{"compound": "tetragonal AlCoAgTi", "space_group": "P4mm", "method": "PBE", "calculated energy band gap [eV]": 0.00}
{"compound": "monoclinic ZrHfSr2O6", "space_group": "P21/c", "method": "LDA", "calculated energy band gap [eV]": 3.73}